BaZrF6 [Cmme], (110) surface, 6.3 Å film
functional: r2SCAN meta-GGA
computed E_g: 7.14 eV

orthorhombic WVO4 (tungsten vanadium oxide) [Pbcn], (010) slab, 5.5 Å film
functional: HSE06 hybrid DFT
remark: not the ground state
computed E_g: 1.65 eV